First-principles data

Calculations on boron on the gallium site complexed with manganese on the gallium site in GaN (charge +1, spin 3/2, about C1 symmetry, nucleus: Ga with 4 N at 1.93 to 2.00 Å, 3.11 Å from the atom with the most spin) with r²SCAN on HSE06 geometries yield a ⁶⁹Ga quadrupolar coupling constant C_Q of 14.6 MHz and a Voronoi atomic spin population ρ of 0.010 electrons.